First-principles data

Crystal, Theory, Remark, Ideal work of separation (W_sep) [J/m²]
delafossite PtCoO2 (0001)/orthorhombic AlGaN2 (100) [wurtzite (11-20)] interface, r²SCAN+rVV10, this method failed a lab check: work of separation, 4.27